cubic CoSi2 (Fm-3m), carbon atoms inserted at random interstitial positions, 12.1 per 100 lattice sites, begun on the site that a DFT search chose, begun with parallel moments | DFT (PBEsol) (remark: the interstitials may not be on their most stable site; many defects may have changed form on relaxing; some light atoms bonded to each other; not fully relaxed) | density of states at the Fermi level: 0.28 states/(eV atom)
aqueous conversion of [Fe(CN)2(H2O)4]⁺ (octahedral, doublet, ligand bound by 2 C) to [Fe(CN)(HCN)(OH)(H2O)3]⁺ (octahedral, sextet, ligand bound by 1 C and 1 N, protonated at C), balanced by liquid water; ligand, in any protonation state: cyanide | PBE0-D3(BJ)/SMD//B3LYP-D4 with no outer waters (remark: not checked against measurements) | standard Gibbs energy change at 25 °C: -38.3 kJ/mol
alpha-quartz SiO2 (P3221), Al on Si's site next to a vacancy of O, net spin 0 μB at charge +1 and 1 μB at charge 0, in a metastable form at charge +1 | r2SCAN meta-GGA (remark: it has rearranged away from the named sites; one charge is never the lowest (negative U); such values missed their lab check) | relaxation energy (charge +1, from the geometry of charge 0): 2.79 eV | relaxation energy (charge 0, from the geometry of charge +1): 2.74 eV
loss of one H atom from adsorbed CH4 to the Ir(100) surface, leaving CH3* and H* | RPBE//rev-vdW-DF2 | energy of the transition state relative to the gas-phase reactant: 0.75 eV
gaseous IrH2F2, name: difluorodihydridoiridium | G0W0@ωB97X-D3(BJ)//ωB97X-D3(BJ) (remark: not checked against measurements) | binding energy of occupied level 13 (counted from the highest, with levels of like energy grouped): 15.6 eV | binding energy of occupied level 14 (counted from the highest, with levels of like energy grouped): 16.8 eV | binding energy of occupied level 15 (counted from the highest, with levels of like energy grouped): 35.2 eV | binding energy of occupied level 16 (counted from the highest, with levels of like energy grouped): 35.8 eV
titanium interstitial in amorphous Cu50Zr50, relaxed from the largest voids, mean over sites | r2SCAN meta-GGA (remark: a learned potential made the glass) | Bader charge of Ti (at rest): 0.28 e | Bader volume of Ti (at rest): 15.6 Å³ | magnetic moment of Ti (at rest): 0.5 μB | distance from Ti to its nearest atom (at rest): 2.52 Å
amorphous InZnO_x (In/Zn = 1/2), O atom (bonded to 2 In and 2 Zn; 3.13 Å from the defect) at an O vacancy holding two H (charge 0; as two H on metals; the missing O was bonded to 1 In and 3 Zn; nearest metals Zn at 1.9 Å, Zn at 2.0 Å, In at 2.1 Å, Zn at 2.7 Å and Zn at 2.9 Å) | HSE06 on r2SCAN geometries (remark: such values missed their lab check; a learned potential made the glass) | quadrupole coupling C_Q of ¹⁷O: 3.22 MHz
Si-doped MgZnO2 (Pmc2₁) with 3.12% of the Mg sites replaced by Si (6.6×10²⁰ cm⁻³), ordered alloy, periodic array of neutral dopants, at the undoped r2SCAN lattice, no spin-orbit coupling | r2SCAN meta-GGA (remark: the same calculation in HSE06 missed its lab check) | rise of the absorption edge (undoped host with as many electrons in rigid bands): 1.109 eV | optical effective mass (undoped host with as many electrons in rigid bands): 0.506 m_e | unscreened plasma energy (undoped host with as many electrons in rigid bands): 1.90 eV
Rh(100) surface reaction Cp → cyclo[CCHCHCHCH] + H (all species adsorbed) | optB88-vdW//rev-vdW-DF2 (remark: not checked against measurements) | reaction energy (each species adsorbed separately): 0.85 eV
amorphous Hf2Si2O5N2, reaction Si-O + HBr → Si-Br + H-O of one molecule with one Si-O bond, at one 1.68 Å bond picked as typical, with the attacked Si bonded to 2 O and 2 N, and the leaving O to 1 Si and 2 Hf at angles of 92° and 127° to the bond, in the product | r2SCAN+rVV10 (remark: a learned potential made the glass; other bonds change too; the molecule falls apart with no barrier; the attacked bond doesn't fully break) | Bader charge of the attacked Si: 3.08 e | Bader charge of the leaving O: -1.43 e | Bader charge of the molecule's Br: -0.65 e | Bader charge of the transferred H: 0.64 e
non-polar orthorhombic (Pbcn) HfO2 with Ca on 3.12% of the cation sites and Ta on 6.25% of the cation sites, stress-free, one quasi-random Hf29Ta2CaO64 cell | r2SCAN+rVV10 | volume per cation site: 36.48 Å³
Si3N4(10-10) (β phase, NH2: 4.5 nm⁻², NH: 4.5 nm⁻²), Ga atom (bonded to 3 C, and to N of the surface) of intact adsorbed GaMe3, coverage 0.76 per nm² | HSE06 ΔSCF on r2SCAN+rVV10 geometries (remark: its lab check passed, but had no case like this; its calibration, in a metal, may not carry over) | core-level Ga 2p3/2 binding energy (from the vacuum level of the adsorbate-free surface, calibrated to one measured line): 1120.41 eV